Simulation summary

compound & space group & case & theory & lowest ω$_{opt}$(Γ) (< 0 if imaginary) [cm-1] \\
\hline
AuNi$_{4}$ & #166 & under 8 GPa & EAM (force field) & 53.61 \\